{"compound": "Ga2BiS4", "space_group": "P4/nnc", "method": "DFT (r2SCAN)", "computed smallest direct gap [eV]": 3.03}